Calculations on Ga in place of one Co atom 3.8 Å below the Co/Si-terminated CoSi2(110) surface with RPBE on rescaled rev-vdW-DF2 geometries (remark: the same calculation in rev-vdW-DF2 missed its lab check on pure metals) yield a substitution energy of Ga for Co (Ga referenced to gas-phase GaH3 minus 3/2 H2, Co to ferromagnetic bulk Co) of 1.16 eV.

With rev-vdW-DF2//r2SCAN+rVV10, we obtain for a neutral Si atom on As's site in clean AlAs(110) (1.36 nm² cell) (remark: r2SCAN+rVV10 missed its lab check) an E_seg(6→surface), negative = favourable of -0.22 eV, a segregation energy from the 6th to the 3rd atomic layer, negative if favorable of 0.02 eV and a fourth-layer segregation energy, referenced to the sixth layer, negative if favourable of -0.03 eV.

With rev-vdW-DF2, we obtain for the reaction Ni(CH3N(CH3)CH2C(CH3)O)(dmap)* → Ni(dmap)* + CH3N(CH3)CH2C(CH3)O* on Ni-terminated δ-Ni2Si(100) (axes b < a < c) (dmap: 1-dimethylamino-2-propoxide) (remark: this method missed its lab check) an activation energy (Ea) relative to the adsorbed reactant state of 0.44 eV.

Calculations on Ni substituting for Si at the coincidence interface of tetragonal WSi2(110) with Ti-terminated TiN(111) (most stable site, solute coverage 1 atom per 0.71 nm², 4:9 coincidence cell, 0.2° rotation, TiN strained 1.2% and 0.4%) with r2SCAN (remark: an idealized interface, with no sites tried inside the TiN) yield a shortest Ni–Si interatomic distance involving the solute of 2.40 Å, a shortest Ni–Ti interatomic distance involving the solute of 2.56 Å, a shortest Ni–W interatomic distance involving the solute of 2.66 Å, a Bader charge of the Ni solute of -0.59 e, a Hirshfeld magnetic moment of the Ni solute of 0.00 μ_B and a Ni solute Voronoi volume of 13.8 Å³.

Calculations on the gas-phase abstraction MoH2(EtCp)2 + H → MoH2(cyclo[C(CHCH3)CHCHCHCH])(EtCp) + H2 with PW6B95-D3(BJ)//ωB97X-D3(BJ) (remark: the same calculation in ωB97M-V missed its lab check on transition metals' reaction enthalpies) yield a heat of reaction ΔH at 298 K of -68.3 kJ mol⁻¹.

With r2SCAN+rVV10, we obtain for the band of the antisymmetric Ti-O stretch of O bonded to three Ru and Ti (mixed with the Ru-O stretch of O bonded to three Ru and Ti; symmetric Ti-N stretch of N bonded to two C and Ti; one mode per cell) at the reacting site after the step Ti(NMe2)4 → Ti(NMe2)3* + NMe2* on ruthenium(0001) carrying a quarter monolayer of oxygen in hcp hollows, (2×2) (in-plane cell area of 1.0 nm²) (remark: the product may have lower forms) a d_avg of the bonds involved in the stretching mode of 1.965 Å, an axial component of the bond's Cartesian interatomic force constant of 7.6 eV/Å² and a relative weight of the specified vibration in the band of 31 %.

With transition-state theory with Eckart tunneling on CCSD(T)//ωB97X-D3(BJ), we obtain for the gas-phase redistribution reaction SiH2Cl2 + SiH4 → 2 SiH3Cl (remark: not checked against measurements) a log₁₀ of the rate coefficient in cm³ molecule⁻¹ s⁻¹ at 100 °C in the high-pressure limit of -39.1, a log₁₀ of the rate coefficient in cm³ molecule⁻¹ s⁻¹ at 200 °C in the high-pressure limit of -33.5, a log₁₀ of the rate coefficient in cm³ molecule⁻¹ s⁻¹ at 300 °C in the high-pressure limit of -29.8 and a log₁₀ of the rate coefficient in cm³ molecule⁻¹ s⁻¹ at 400 °C in the high-pressure limit of -27.1.

Calculations on an O atom (bonded to 2 In and 2 Ga; 3.08 Å from the defect) at an O vacancy (charge 0; the missing O was bonded to 1 In and 2 Ga; nearest metals In at 1.7 Å, Ga at 1.8 Å, Ga at 2.8 Å, Ga at 3.1 Å and In at 3.3 Å) in a-InGaO (In:Ga = 1:2) with HSE06 on r2SCAN geometries (remark: such values missed their lab check; a learned potential made the glass; includes a lasting rearrangement of the glass) yield a C_Q(¹⁷O) of 5.26 MHz.

With r2SCAN+rVV10, we obtain for HfO2 (polar orthorhombic Pca2₁) doped with Gd on 6.25% of the cation sublattice and charge-balanced by vacancies on 1.56% of O sites ((111)-oriented film at 0% epitaxial strain, biaxial, one Hf30Gd2O63 special quasirandom structure, uniform switching in which polar layers become spacers and vice versa) a mean anion displacement between the two polarization states, relative to the cations of 0.540 Å and an effective charge per anion over the polarisation reversal path of -1.94 e.

Calculations on an O atom (bonded to 1 In and 4 Zn at 1.97 to 2.43 Å) in a-InZnO (In:Zn = 1:2) (melt-quench model no. 7, without defects) with r2SCAN with semicore states (remark: such values missed their lab check; a learned potential made the glass) yield a C_Q(¹⁷O) of 2.55 MHz.

With HSE06-D3(BJ)//r2SCAN+rVV10, we obtain for the reaction Al(CH3)2* → AlCH3* + CH3* (decomposition of an adsorbed fragment; the group's CH3 moves to a surface In atom that is bonded to its site, and its Al atom bonds to a surface As atom that is two bonds from its site) at two bonded surface atoms (In-CH3 and As-Al(CH3)2) on otherwise clean InAs(110) surface (A = 1.57 nm² per surface cell) (remark: not checked against measurements; the surface rearranged as it relaxed) a reaction energy of 0.50 eV and a ΔE to the best-site product found of 0.11 eV.

With ωB97X-D3(BJ), we obtain for the post-reaction complex of the gas-phase protolysis Ta(CH3O)5 + HCOOH → Ta(CH3O)4(HCOO) + CH3OH (singlet state) a H-O internuclear distance for the bond formed in going from reactants to products of 1.01 Å and a H–O Mayer BO (bond made in the reaction) of 0.80.